Calculated properties

Within mBEEF, HfIn2CdO6 (P-6m2) is found to have a formation energy per atom of -2.00 eV/atom. NiMo2W (P4/mmm) was studied in RPA@PBEsol (remark: doubtful: it includes the strain energy of another functional's geometry), where its formation energy per atom equals 0.18 eV/atom. Within LDA, Ag2CaI4 (C2/m) (remark: doubtful: it includes the strain energy of another functional's geometry) is found to have a formation energy per atom of -1.03 eV/atom. ordered In0.25Al0.5Ga0.25P0.75As0.25 (Pm) was studied in PET-OMat-S (machine-learned potential), where its formation energy per atom equals -0.44 eV/atom. Within r2SCAN, CuSrO2 (Cmmm) is found to have a formation energy per atom of -1.77 eV/atom. Within PBEsol, Sr3Mg4La (P4/mmm) is found to have a formation energy per atom of -0.06 eV/atom. Within PBEsol, ordered Ta0.5Nb0.5Sn2 (I422) is found to have a formation energy per atom of -0.12 eV/atom. InPd2Pr (Fm-3m) was studied in r2SCAN (remark: doubtful: the run may have ended in a false, metastable or unconverged electronic or spin state), where its formation energy per atom equals -0.55 eV/atom. Within HSE06, PbZn3Te4 (P-43m) is found to have a formation energy per atom of -0.43 eV/atom. Within PBEsol, RhCr (R-3m) (remark: not the ground state; doubtful) is found to have a formation energy per atom of 0.04 eV/atom. C4I2F6Te (C2/c) was studied in rVV10, where its formation energy per atom equals -0.79 eV/atom. SrMg2Ag4 (I4/mmm) was studied in PBEsol, where its formation energy per atom equals -0.24 eV/atom. PtZr3Hf3Sb2 (P-62m) was studied in mBEEF, where its formation energy per atom equals -0.83 eV/atom. Within HSE06, Ba5Sb2OS (P4/mmm) is found to have a formation energy per atom of -1.76 eV/atom. Within mBEEF, Mo3TaS7Te (P3m1) (remark: doubtful: it includes the strain energy of another functional's geometry) is found to have a formation energy per atom of -0.79 eV/atom. GaIn3NAs3 (R3m) was studied in HSE06 (remark: doubtful: it includes the strain energy of another functional's geometry), where its formation energy per atom equals 0.01 eV/atom. CrCdInBr6 (P312) was studied in r2SCAN (remark: doubtful: it includes the strain energy of another functional's geometry), where its formation energy per atom equals -1.10 eV/atom. Within r2SCAN+D3(BJ), SnPt3Te8 (C2/m) is found to have a formation energy per atom of -0.37 eV/atom. Ni8CoFe3 (Cmmm) was studied in PBEsol, where its formation energy per atom equals -0.07 eV/atom. Within PET-OMat-S (machine-learned potential), CuLaSi (P4/nmm) is found to have a formation energy per atom of -0.56 eV/atom. GaInZnSe2Te2 (C2) was studied in r2SCAN, where its formation energy per atom equals -0.62 eV/atom. WMnPbO6 (P312) was studied in PBEsol, where its formation energy per atom equals -1.88 eV/atom. Ta3V2CN4 (P3m1) was studied in RPA@r2SCAN, where its formation energy per atom equals -1.00 eV/atom. Within PBEsol, InAu6La2 (Fm-3m) is found to have a formation energy per atom of -0.54 eV/atom. Within PBEsol, AuGaS2 (I-42d) is found to have a formation energy per atom of -0.37 eV/atom. Ga2B2N3As (Imm2) was studied in r2SCAN (remark: doubtful: it includes the strain energy of another functional's geometry), where its formation energy per atom equals -0.06 eV/atom. In3Y2LaSe6 (C2/m) (C2/m-type order, 56% pairs of dissimilar atoms) was studied in PET-OMat-S (machine-learned potential), where its formation energy per atom equals -1.34 eV/atom. Within mBEEF, SrLi2O2 (P-3m1) is found to have a formation energy per atom of -2.37 eV/atom. Ni2RuAlC (P4/mmm) was studied in LAK (remark: doubtful: it includes the strain energy of another functional's geometry), where its formation energy per atom equals -0.14 eV/atom. Na2MgSnSSe3 (Cm) was studied in LDA (remark: doubtful: it includes the strain energy of another functional's geometry), where its formation energy per atom equals -0.87 eV/atom. PtSn2S4Se2 (C2/m) was studied in SG4 (remark: doubtful: it includes the strain energy of another functional's geometry), where its formation energy per atom equals -0.43 eV/atom. WSnS2Se2 (C2/m) was studied in r2SCAN+rVV10, where its formation energy per atom equals -0.43 eV/atom.